Calculated properties

Y₆In₂N(111) surface (Fm3̄m) (d_slab = 22.1 Å) was studied in DFT-PBEsol, where its density of states N(E) averaged over approximately E_F ± 0.2 eV equals 0.849 states/eV per atom.